| compound | symmetry | system | theory | remark | result |
|---|---|---|---|---|---|
| ScInAlN3 | P2/m | neutral In vacancy (site 2 of 2), 48-atom cell, from the pure elements | r²SCAN | - | E_f 4.79 eV |
| L12 Fe3Ga | Pm-3m | - | LAK | - | magnetization M 1.87 μB/atom |
| ordered InP0.5Sb0.5 | P3m1 | neutral interstitial Sb (Sb_{i}), supercell of 36 atoms | BEEF-vdW | - | calculated HOMO-LUMO gap 0.000 eV |
| BaGa4 | I4/mmm | (100) surface, 6.8 Å film | r²SCAN | - | mean density of states in a window of roughly ±0.2 eV centred on E_F 0.529 states/eV per atom |
| Pb4S5Sr | Immm | - | PBEsol | - | V/N 25.9 Å3/atom |
| ordered Sn0.25Ge0.75 | R3m | neutral Ge vacancy (VGe) (site 4 of 6), supercell of 32 atoms | PBEsol | - | mean density of states in a window of roughly ±0.4 eV centred on E_F 0.226 states/eV per atom |
| rock-salt PbTe | Fm-3m | Ta substituting for Pb, 1 in 16 | HSE06 | - | total spin moment m_s of the cell 3 μB; highest spin magnetic moment among all atomic sites 1.739 μB |
| AgPdZr(11-20) slab | P63/mmc | 9.4 Å thin film | r²SCAN | - | mean density of states in a window of roughly ±0.2 eV centred on E_F 0.860 states/eV per atom |
| AlGa5P4Sb2 | Pmm2 | neutral Ga vacancy (VGa) (site 2 of 3), supercell of 48 atoms | r²SCAN | - | mean outward displacement of first-shell atoms from the defect site -0.282 Å; greatest distance moved by any host atom 0.469 Å |
| AlSiTa4(100) slab | I422 | 12.4 Å thin film | HSE12s | - | calculated electronic band gap 0.00 eV |
| ordered MgSe0.5Te0.5 | Cm | As substituting for Se (AsSe) (site 2 of 2), 1 of 12 replaced | r²SCAN | - | energy of substitution 2.85 eV |
| GaAlN2 | P4/nmm | neutral Al vacancy, 32-atom cell, from the pure elements | HSE06 | doubtful: it includes the strain energy of another functional's geometry | E_f 8.61 eV |
| Cu2NiAu3Ag3In6 | R3 | - | PET-OMat-S (machine-learned potential) | - | speed of sound (shear waves, polycrystal) 1.246 km s⁻¹; θ_D from elastic constants 154.9 K |
| Br6K2V(111) slab | Fm-3m | 5.9 Å thin film | HSE06 | doubtful | electron affinity χ 5.22 eV |
| monoclinic lanthanum tantalate | - | Nb substituting for Ta (NbTa), 1 of 4 replaced | HSE06 | doubtful: it includes the strain energy of another functional's geometry | energy of substitution 0.61 eV |
| Mo2TaW2(0001) slab | R-3m | 13.7 Å thin film | r²SCAN | - | mean density of states in a window of roughly ±0.2 eV centred on E_F 0.707 states/eV per atom |
| ordered Mg2RhSn0.5Ge0.5(11-20) slab | P-6m2 | 8.8 Å thin film | HSE06 | - | calculated electronic band gap 0.00 eV |
| YCuSe2 | P21/c | Hf substituting for Y, 1 in 8 | PET-MAD-S 1.6 (machine-learned potential) | - | energy of substitution 2.30 eV |
| MoS3SeV | Pmm2 | - | r2SCAN+D3(BJ) | - | unit-cell parameter a 3.202 Å; lattice constant b 12.20 Å; lattice constant c 5.556 Å |
| Cd5S2SeTe2 | Cm | (010) surface, 4.3 Å film | HSE06 | - | surface formation energy 0.22 J m-2 |
| GaPt3 | I4/mcm | - | r²SCAN | - | mean density of states in a window of roughly ±0.2 eV centred on E_F 0.512 states/eV per atom |
| Ni4Sn6Y | I-42m | - | r²SCAN | - | unit-cell parameter a 6.763 Å; lattice constant c 9.331 Å; mass per unit volume 8.062 g/cc; average nearest-neighbor distance 2.585 Å; separation of the closest pair of atoms 2.515 Å |
| CrLaN4Y(100) slab | P21/m | 10.5 Å thin film | PBEsol | - | ionization potential 5.26 eV |
| LiO3Ru(11-20) slab | R3c | 5.0 Å thin film | r²SCAN | - | work function 5.56 eV |